{"formula": "InAlSb₂", "sg": "Pm, no. 6", "case": "neutral missing aluminum atom (site 1 of 3), 48-atom cell, from the pure elements", "xc": "LDA", "remark": "doubtful", "energy of formation [eV]": 2.3}
{"formula": "CsMnTe₂", "sg": "P1̄, no. 2", "case": "neutral lithium interstitial, 32-atom cell, from the pure elements", "xc": "PBEsol", "energy of formation [eV]": -0.5}
{"formula": "Ta₁₃Nb₃", "sg": "Amm2, no. 38", "case": "neutral missing niobium atom (next to 2 Nb and 6 Ta), 32-atom cell, Ta-rich", "xc": "SevenNet-0 (machine-learned potential)", "energy of formation [eV]": 2.7}
{"formula": "Hf₂Zr₂MoC₅", "sg": "R3m, no. 160", "case": "neutral missing carbon atom (site 4 of 5), 30-atom cell, from the pure elements", "xc": "PBEsol", "energy of formation [eV]": -0.5}
{"formula": "HfZrIr₄Zn₂", "sg": "P4/mmm, no. 123", "case": "neutral hafnium-on-zirconium antisite defect, 32-atom cell, from the pure elements", "xc": "r²SCAN", "energy of formation [eV]": -0.3}
{"formula": "LaPd₄P₂", "sg": "P4₂/mnm, no. 136", "case": "neutral nitrogen interstitial, 28-atom cell, from the pure elements", "xc": "HSE06", "remark": "doubtful: it includes the strain energy of another functional's geometry", "energy of formation [eV]": 0.5}
{"formula": "Pt₂AuCu₅", "sg": "I4/mmm, no. 139", "case": "neutral missing platinum atom, 32-atom cell, from the pure elements", "xc": "r2SCAN+SOC", "energy of formation [eV]": 1.6}
{"formula": "Ag₂SnSbTe₄", "sg": "P2/m, no. 10", "case": "neutral tin-on-antimony antisite defect, 32-atom cell, from the pure elements", "xc": "HSE06", "remark": "doubtful: it includes the strain energy of another functional's geometry", "energy of formation [eV]": -0.3}
{"formula": "zirconium tungstate (ZrW₂O₈)", "sg": "Pmn2₁, no. 31", "case": "neutral tungsten-on-zirconium antisite defect, 44-atom cell, from the pure elements", "xc": "r2SCAN+rVV10", "energy of formation [eV]": 5.9}
{"formula": "Sc₃Se", "sg": "P1, no. 1", "case": "neutral missing scandium atom (14-fold site), 32-atom cell, Sc-rich", "xc": "r2SCAN+SOC", "remark": "doubtful: it includes the strain energy of another functional's geometry", "energy of formation [eV]": 2.0}
{"formula": "Zn₆Se₅Te", "sg": "Cm, no. 8", "case": "neutral tellurium-on-selenium antisite defect (site 4 of 5), 36-atom cell, from the pure elements", "xc": "LDA", "remark": "doubtful: it includes the strain energy of another functional's geometry", "energy of formation [eV]": 0.4}
{"formula": "In₄Ga₃Sb₇", "sg": "Imm2, no. 44", "case": "neutral missing antimony atom (site 7 of 7), 28-atom cell, from the pure elements", "xc": "optPBE-vdW", "remark": "doubtful: it includes the strain energy of another functional's geometry", "energy of formation [eV]": 1.6}
{"formula": "HfPdZn₄", "sg": "P4/mmm, no. 123", "case": "neutral palladium-on-zinc antisite defect (13-fold site), 24-atom cell, from the pure elements", "xc": "SevenNet-l3i5 (machine-learned potential)", "remark": "doubtful: it relaxed to a cell whose proportions differ from the given one's by over 8%", "energy of formation [eV]": -1.0}
{"formula": "La₆Bi₃SbTe₂", "sg": "C2/m, no. 12", "case": "neutral missing tellurium atom, 36-atom cell, from the pure elements", "xc": "r2SCAN+D3(BJ)", "remark": "doubtful: it includes the strain energy of another functional's geometry", "energy of formation [eV]": 4.9}
{"formula": "SnGe2Si13", "sg": "Cm", "case": "neutral Si-on-Ge antisite (next to 1 Ge, 2 Si and 1 Sn), 32-atom cell, from the pure elements", "xc": "N12", "remark": "doubtful: it includes the strain energy of another functional's geometry", "energy of formation [eV]": 0.0}
{"formula": "La₃RhAl₃Ge₂", "sg": "P31m, no. 157", "case": "neutral aluminum-on-germanium antisite defect, 27-atom cell, from the pure elements", "xc": "PBEsol", "energy of formation [eV]": 1.2}
{"formula": "Ca₂Pt₃InGa₄", "sg": "P4̄m2, no. 115", "case": "neutral platinum-on-gallium antisite defect (site 1 of 3), 30-atom cell, from the pure elements", "xc": "r²SCAN", "energy of formation [eV]": 0.8}
{"formula": "CrCo₂Ge", "sg": "Fm3̄m, no. 225", "case": "neutral missing germanium atom, 32-atom cell, from the pure elements", "xc": "MACE-MPA-0 (machine-learned potential)", "energy of formation [eV]": 2.8}
{"formula": "VHfTaC3", "sg": "P3m1", "case": "neutral V vacancy (site 1 of 2), 48-atom cell, from the pure elements", "xc": "TM", "remark": "doubtful: it includes the strain energy of another functional's geometry", "energy of formation [eV]": 5.9}
{"formula": "InGa₃NAs₃", "sg": "Pm, no. 6", "case": "neutral missing arsenic atom (next to 2 Ga and 2 In), 32-atom cell, from the pure elements", "xc": "r2SCAN+rVV10", "remark": "doubtful: it includes the strain energy of another functional's geometry", "energy of formation [eV]": 1.7}
{"formula": "AsNbO₄", "sg": "Pc, no. 7", "case": "neutral missing oxygen atom (site 1 of 4), 24-atom cell, from the pure elements", "xc": "LDA", "remark": "doubtful: it includes the strain energy of another functional's geometry", "energy of formation [eV]": 4.6}
{"formula": "ZnMn₃O₇", "sg": "R3̄, no. 148", "case": "neutral manganese-on-zinc antisite defect, 44-atom cell, from the pure elements", "xc": "HSE06", "remark": "not the ground state; doubtful: it includes the strain energy of another functional's geometry", "energy of formation [eV]": -0.8}
{"formula": "SrLaSi4", "sg": "I-4m2", "case": "neutral Sr interstitial, 30-atom cell, from the pure elements", "xc": "HSE06", "remark": "doubtful: it includes the strain energy of another functional's geometry", "energy of formation [eV]": 5.0}
{"formula": "Lu₃Pd₄", "sg": "R3̄, no. 148", "case": "neutral missing lutetium atom, 28-atom cell, Lu-rich", "xc": "PBEsol", "energy of formation [eV]": 3.2}
{"formula": "NbWS3Te", "sg": "Pm", "case": "neutral Te-on-W antisite, 36-atom cell, from the pure elements", "xc": "PET-OMAD-S (machine-learned potential)", "remark": "doubtful: it includes the strain energy of another functional's geometry", "energy of formation [eV]": 3.8}
{"formula": "HfTi₃VN₅", "sg": "Cm, no. 8", "case": "neutral vanadium-on-titanium antisite defect (site 3 of 3), 30-atom cell, from the pure elements", "xc": "rVV10", "remark": "doubtful: it includes the strain energy of another functional's geometry", "energy of formation [eV]": 1.4}
{"formula": "ZrCoZn₄", "sg": "Pmma, no. 51", "case": "neutral zinc-on-cobalt antisite defect, 24-atom cell, from the pure elements", "xc": "PET-OMat-S (machine-learned potential)", "energy of formation [eV]": 0.3}
{"formula": "TiW₂MoAl₁₂", "sg": "Pmm2, no. 25", "case": "neutral missing aluminum atom (site 7 of 8), 32-atom cell, from the pure elements", "xc": "r²SCAN", "energy of formation [eV]": 1.2}
{"formula": "MgZr₃Rh₄", "sg": "R3̄m, no. 166", "case": "neutral magnesium-on-rhodium antisite defect (14-fold site), 32-atom cell, from the pure elements", "xc": "HSE06", "remark": "doubtful: it includes the strain energy of another functional's geometry", "energy of formation [eV]": 2.0}
{"formula": "Mg₄RhCu₃", "sg": "P4/mmm, no. 123", "case": "neutral rhodium-on-copper antisite defect (site 1 of 3), 32-atom cell, from the pure elements", "xc": "PBEsol", "energy of formation [eV]": -0.9}
{"formula": "FeAlO₄", "sg": "I4₁md, no. 109", "case": "neutral missing oxygen atom (next to 2 Al and 1 Fe), 36-atom cell, from the pure elements", "xc": "r²SCAN", "remark": "not the ground state", "energy of formation [eV]": 1.4}
{"formula": "AgCuSnTe3", "sg": "P21/m", "case": "neutral Cu-on-Te antisite (next to 3 Ag, 2 Sn and 1 Te), 24-atom cell, from the pure elements", "xc": "r2SCAN+D3(BJ)-ATM+SOC", "remark": "doubtful: it includes the strain energy of another functional's geometry", "energy of formation [eV]": 1.2}